First-principles data

a 2-atom Mo cluster on Si(100)-(2×1), with one H on each dimer atom, lowest form found, including any reaction with the surface by HSE06+D3(BJ)//r2SCAN+rVV10 (remark: the same calculation in r2SCAN+rVV10 missed its lab check; it reacts with the surface, and a lower structure may well be missing; the program warned about an electronic state) → Eb/n relative to isolated gas-phase atoms (positive = bound) 2.93 eV
a 2-atom Ni cluster on bare AlN(10-10), lowest form found, unreacted with the surface by rev-vdW-DF2 (remark: the same calculation in r2SCAN+rVV10 missed its lab check; the program warned about an electronic state) → Eb/n relative to isolated gas-phase atoms (positive = bound) 3.50 eV
6-atom nickel nucleus on the clean GaN(101̄0) surface, lowest-energy isomer identified, without surface reaction by rev-vdW-DF2 (remark: the same calculation in r2SCAN+rVV10 missed its lab check; the program warned about an electronic state; the flat form isn't level) → Eb/n relative to isolated gas-phase atoms (positive = bound) 3.82 eV
6-atom palladium nucleus on the clean TiN(100) surface, lowest-energy isomer identified, without surface reaction by r2SCAN+rVV10 (remark: this method missed its lab check; a larger cell may hold a lower, longer shape) → Eb/n relative to isolated gas-phase atoms (positive = bound) 3.58 eV, splitting energy into 4-atom + 2-atom adsorbed clusters 1.25 eV, splitting energy into 3-atom + 3-atom adsorbed clusters 1.60 eV